Crystal & Space group & System & Method & Remark & Result \\
\hline
alpha-quartz SiO$_{2}$ & P3$_{2}$21, No. 154 & silicon-site vanadium, charge 0, spin 1/2, about C2 symmetry, nucleus: O with 1 Si at 1.61 Å and 1 V at 1.77 Å, 1.77 Å from the atom with the most spin, mean of 2 alike & r²SCAN on HSE06 geometries & - & oxygen-17 quadrupole coupling constant (QCC) -3.34 MHz; atomic spin population (Voronoi partitioning) 0.021 electrons \\
rutile TiO2 & P42/mnm & vacancy of O, charge 0, spin 1, about C1 symmetry, nucleus: O with 3 Ti at 1.87 to 2.03 Å, 2.03 Å from the atom with the most spin, the lower in isotropic coupling's size of 2 such & r²SCAN on HSE06 geometries & the sign means little, as η is near 1 & oxygen-17 quadrupole coupling constant (QCC) -1.19 MHz \\
monoclinic HfO2 & P21/c & interstitial H, charge 0, spin 1/2, about C1 symmetry, nucleus: O with 3 Hf at 2.04 to 2.14 Å and 1 H at 2.20 Å, 2.2 Å from the atom with the most spin & HSE06 & this charge is never the stable one; the sign means little, as η is near 1 & oxygen-17 quadrupole coupling constant (QCC) -0.68 MHz; quadrupolar asymmetry parameter η$_{Q}$ 0.99 \\
zircon-type HfSiO$_{4}$ & - & silicon vacancy defect, charge +1, spin 3/2, about Cs symmetry, nucleus: O with 2 Hf at 2.06 to 2.12 Å and 1 O at 2.19 Å, with the most spin & r²SCAN on HSE06 geometries & this charge is never the stable one; a lower, rearranged state exists; the state is in doubt; the ground state is unsure & oxygen-17 quadrupole coupling constant (QCC) -14.2 MHz; atomic spin population (Voronoi partitioning) 0.832 electrons \\
α-Al2O3 & R-3c & Mg on Al's site, charge +1, spin 1, about C1 symmetry, nucleus: O with 3 Al at 1.87 to 2.05 Å and 1 Mg at 2.36 Å, with the most spin & r²SCAN on HSE06 geometries & - & oxygen-17 quadrupole coupling constant (QCC) -9.84 MHz; atomic spin population (Voronoi partitioning) 0.606 electrons \\
monoclinic InGaZnO$_{4}$ & P2/m, No. 10 & native oxygen interstitial, Ga and Zn ordered in rows, charge -1, spin 1/2, about Cs symmetry, nucleus: O with 1 Ga at 1.96 Å and 3 In at 2.12 to 2.34 Å, 4.45 Å from the atom with the most spin & r²SCAN on HSE06 geometries & this charge is never the stable one; the state is in doubt & oxygen-17 quadrupole coupling constant (QCC) 1.34 MHz; atomic spin population (Voronoi partitioning) 0.072 electrons \\
wurtzite ZnO & P6$_{3}$mc, No. 186 & zinc-site ruthenium, charge +3, spin 1/2, about Cs symmetry, nucleus: O with 3 Zn at 1.96 to 1.99 Å and 1 Ru at 2.08 Å, 2.08 Å from the atom with the most spin & r²SCAN on HSE06 geometries & - & oxygen-17 quadrupole coupling constant (QCC) -1.93 MHz; atomic spin population (Voronoi partitioning) 0.007 electrons \\
monoclinic ZrO$_{2}$ & - & oxygen-site nitrogen, charge +2, spin 1/2, on the O site with 3 Zr at a mean 2.09 Å, about C1 symmetry, nucleus: O with 3 Zr at 2.07 to 2.18 Å, 2.63 Å from the atom with the most spin & r²SCAN on HSE06 geometries & the sign means little, as η is near 1 & oxygen-17 quadrupole coupling constant (QCC) 0.47 MHz \\
Si2N2O & Cmc21 & O on N's site, charge -2, spin 1/2, about C1 symmetry, nucleus: O with 2 Si at 1.61 to 1.71 Å, 3.65 Å from the atom with the most spin & r²SCAN on HSE06 geometries & this charge is never the stable one & oxygen-17 quadrupole coupling constant (QCC) -5.74 MHz; atomic spin population (Voronoi partitioning) 0.021 electrons \\
tetragonal SrTiO$_{3}$ & I4/mcm, No. 140 & titanium-site magnesium, charge -1, spin 1/2, about C1 symmetry, nucleus: O with 2 Ti at 1.90 to 2.06 Å and 4 Sr at 2.75 to 2.79 Å, 5.18 Å from the atom with the most spin & DD-PBE0 on HSE06 geometries & this charge is never the stable one; some of the distortion may be the host's own; the sign means little, as η is near 1 & oxygen-17 quadrupole coupling constant (QCC) -1.20 MHz \\
monoclinic Ga$_{2}$O$_{3}$ & - & oxygen vacancy defect, charge +1, spin 1/2, on the O site with 3 Ga at a mean 1.91 Å, about Cs symmetry, nucleus: O with 3 Ga at 1.83 to 1.96 Å, 3.23 Å from the atom with the most spin, mean of 2 alike & r²SCAN on HSE06 geometries & this charge is never the stable one & oxygen-17 quadrupole coupling constant (QCC) 4.65 MHz; atomic spin population (Voronoi partitioning) 0.022 electrons \\
bixbyite In2O3 & Ia-3 & Si on In's site next to interstitial O, charge 0, spin 1/2, on the In site with 6 O at a mean 2.19 Å, about C1 symmetry, nucleus: O with 1 Si at 1.62 Å and 1 In at 2.47 Å, part of the defect, 2.09 Å from the atom with the most spin & PBEsol on HSE06 geometries & this charge is never the stable one; the sign means little, as η is near 1 & oxygen-17 quadrupole coupling constant (QCC) 4.54 MHz \\
quartz-type GeO$_{2}$ & - & oxygen-site nitrogen, charge 0, spin 1/2, about C1 symmetry, nucleus: O with 2 Ge at 1.74 to 1.75 Å, 2.84 Å from the atom with the most spin & r²SCAN on HSE06 geometries & - & oxygen-17 quadrupole coupling constant (QCC) -7.17 MHz; atomic spin population (Voronoi partitioning) 0.013 electrons \\
rutile SnO2 & P42/mnm & Fe on Sn's site, charge +1, spin 3/2, about D2h symmetry, nucleus: O with 1 Fe at 1.93 Å and 2 Sn at 2.12 Å, 1.93 Å from the atom with the most spin, mean of 2 alike & r²SCAN on HSE06 geometries & the ground state is unsure; the sign means little, as η is near 1 & oxygen-17 quadrupole coupling constant (QCC) 7.42 MHz \\
2H-AlN & - & oxygen–vacancy complex (O$_{N}$–Vac$_{Al}$), charge +1, spin 3/2, about Cs symmetry, nucleus: O with 3 Al at 1.83 to 1.84 Å, part of the defect, 3.49 Å from the atom with the most spin & r²SCAN on HSE06 geometries & a state with opposed spins is lower; the ground state is unsure & oxygen-17 quadrupole coupling constant (QCC) 2.71 MHz; atomic spin population (Voronoi partitioning) 0.017 electrons \\
monoclinic HfZrO$_{4}$ & Pc, No. 7 & nitrogen interstitial, polar orthorhombic phase, Hf and Zr in alternate (001) planes, charge +2, spin 1/2, about C1 symmetry, nucleus: O with 2 Zr at 2.06 to 2.18 Å and 1 Hf at 2.09 Å, 2.49 Å from the atom with the most spin & r²SCAN on HSE06 geometries & - & oxygen-17 quadrupole coupling constant (QCC) 1.77 MHz; atomic spin population (Voronoi partitioning) 0.021 electrons \\